DFT results

r2SCAN with spin–orbit coupling predicts that holes in AgAlTeS in I212121 has a highest power factor over relaxation time (with a coefficient of at least 100 microvolt per K, 300 K) of 17 ×10¹⁰ W/(m K² s).